Computed values

Formula; Symmetry; Theory; Result
Ga7AlSb8; F-43m; r2SCAN+rVV10; "conduction-band density-of-states effective mass 0.048 m_0; 300 K effective density of conduction-band states N_C 2.6e+17 per cm³; ΔE to next CB 0.08 eV; effective mass (holes) 0.28 m_0; hole density-of-states effective mass 0.99 m_0; N_V (300 K) 2.5e+19 per cm³"
D8₈ Mn₅Si₃; -; r2SCAN; "ε″ (interband, 0.5 eV) 47; ε″ (interband, 0.75 eV) 29; ε″ (interband, 1 eV) 29; ε″ (interband, 1.25 eV) 25; ε″ (interband, 1.5 eV) 24; ε″ (interband, 2 eV) 21"
PbMnPaO6; C2; HSE06; computed energy band gap 2.78 eV
Sc₆MnAl₂; P6̄2m; r2SCAN; ΔH_f -0.23 eV atom⁻¹
AcZnAsO; P4/nmm; r2SCAN; "Ac 6d orbital occupancy per atom 1.3; centre of gravity of the occupied Ac 6d states with respect to the top of the valence band -3.69 eV; Ac 5f orbital occupancy per atom 0.5; centre of gravity of the occupied Ac 5f states with respect to the top of the valence band -3.08 eV; Zn 3d orbital occupancy per atom 10; centre of gravity of the occupied Zn 3d states with respect to the top of the valence band -7.26 eV"
Au₄BiSb₃; Pm3̄m; r2SCAN; computed energy band gap 0.00 eV
ScZrC; C2/m; r2SCAN; "real part of the relative permittivity at 633 nm 0.59; dielectric loss factor ε″ at 633 nm wavelength 9.8"
SrSb₂B₄O₁₂; C2/c; r2SCAN; "Sb 5s orbital occupancy per atom 0.7; centre of gravity of the occupied Sb 5s states with respect to the top of the valence band -8.51 eV; Sb 5p orbital occupancy per atom 1.1; centre of gravity of the occupied Sb 5p states with respect to the top of the valence band -5.10 eV; B 2p orbital occupancy per atom 1.1; centre of gravity of the occupied B 2p states with respect to the top of the valence band -4.52 eV"